First-principles data

[the Bethe-Salpeter equation (on r2SCAN's bands)] calcite-type aluminium orthoborate: BSE binding energy of the lowest singlet exciton = 1.374 eV, E(first bright exciton) − E(S1) = 674 meV, E(first non-dark singlet) − E(S1) = 656 meV, total oscillator strength of the lowest bright exciton = 2.45 per nm³, polarization-maximized oscillator strength of the lowest bright excitonic transition = 3.7 per nm³, singlet–triplet exchange splitting of the lowest exciton = 250.6 meV
[the Bethe-Salpeter equation (on r2SCAN's bands)] lithium aluminum diselenide (I-42d, tetragonal): BSE binding energy of the lowest singlet exciton = 0.206 eV, E(first bright exciton) − E(S1) = 193 meV, E(first non-dark singlet) − E(S1) = 141 meV, singlet–triplet exchange splitting of the lowest exciton = 33.8 meV
[the Bethe-Salpeter equation (on r2SCAN's bands)] LiYSiO4 (Pnma, orthorhombic): BSE binding energy of the lowest singlet exciton = 0.797 eV, E(first bright exciton) − E(S1) = 196 meV, E(first non-dark singlet) − E(S1) = 196 meV, total oscillator strength of the lowest bright exciton = 0.18 per nm³, polarization-maximized oscillator strength of the lowest bright excitonic transition = 0.5 per nm³, singlet–triplet exchange splitting of the lowest exciton = 67.8 meV
[the Bethe-Salpeter equation (on r2SCAN's bands)] AcMoBO6 (P2_1, monoclinic), gap: HSE06: BSE binding energy of the lowest singlet exciton = 2.100 eV, singlet–triplet exchange splitting of the lowest exciton = 485.1 meV
[the Bethe-Salpeter equation (on r2SCAN's bands)] Ba3(O2)F4 (C2/m, monoclinic), gap: HSE06: BSE binding energy of the lowest singlet exciton = 2.007 eV, E(first bright exciton) − E(S1) = 1288 meV, total oscillator strength of the lowest bright exciton = 0.11 per nm³, polarization-maximized oscillator strength of the lowest bright excitonic transition = 0.3 per nm³, singlet–triplet exchange splitting of the lowest exciton = 1033.3 meV
[the Bethe-Salpeter equation (on r2SCAN's bands)] lutetium tribromide (R-3, rhombohedral), gap: HSE06: BSE binding energy of the lowest singlet exciton = 1.265 eV, E(first bright exciton) − E(S1) = 216 meV, total oscillator strength of the lowest bright exciton = 0.25 per nm³, polarization-maximized oscillator strength of the lowest bright excitonic transition = 0.4 per nm³, singlet–triplet exchange splitting of the lowest exciton = 74.2 meV
[the Bethe-Salpeter equation (on r2SCAN's bands)] PbHf2O5 (C2/m, monoclinic), gap: HSE06: BSE binding energy of the lowest singlet exciton = 0.688 eV, singlet–triplet exchange splitting of the lowest exciton = 214.1 meV
[the Bethe-Salpeter equation (on r2SCAN's bands)] CdSb2O6 (P-31m), gap: HSE06: BSE binding energy of the lowest singlet exciton = 0.273 eV, E(first bright exciton) − E(S1) = 0.000 meV
[the Bethe-Salpeter equation (on r2SCAN's bands)] BeCO3 (Pma2), gap: G0W0: BSE binding energy of the lowest singlet exciton = 3.472 eV, E(first bright exciton) − E(S1) = 1800 meV, total oscillator strength of the lowest bright exciton = 7.38 per nm³, polarization-maximized oscillator strength of the lowest bright excitonic transition = 22.1 per nm³, singlet–triplet exchange splitting of the lowest exciton = 440.7 meV
[the Bethe-Salpeter equation (on r2SCAN's bands)] Ba2ThO4 (Pbam, orthorhombic), gap: HSE06: BSE binding energy of the lowest singlet exciton = 0.551 eV, E(first bright exciton) − E(S1) = 230 meV, total oscillator strength of the lowest bright exciton = 0.32 per nm³, polarization-maximized oscillator strength of the lowest bright excitonic transition = 1.0 per nm³, singlet–triplet exchange splitting of the lowest exciton = 25.0 meV
[the Bethe-Salpeter equation (on r2SCAN's bands)] BePO2F3 (Ima2, orthorhombic): BSE binding energy of the lowest singlet exciton = 2.379 eV, E(first bright exciton) − E(S1) = 0.000 meV, total oscillator strength of the lowest bright exciton = 0.15 per nm³, polarization-maximized oscillator strength of the lowest bright excitonic transition = 0.5 per nm³, singlet–triplet exchange splitting of the lowest exciton = 434.2 meV
[the Bethe-Salpeter equation (on r2SCAN's bands)] Li3CuO3 (P4_2/mnm, tetragonal): BSE binding energy of the lowest singlet exciton = 1.633 eV, E(first bright exciton) − E(S1) = 551 meV, E(first non-dark singlet) − E(S1) = 51 meV, total oscillator strength of the lowest bright exciton = 0.31 per nm³, polarization-maximized oscillator strength of the lowest bright excitonic transition = 0.5 per nm³, singlet–triplet exchange splitting of the lowest exciton = 601.9 meV